Calculated properties

compound; functional; interfacial energy γ [J/m²]
Ni2Si in contact with InP(100); r2SCAN meta-GGA; 1.15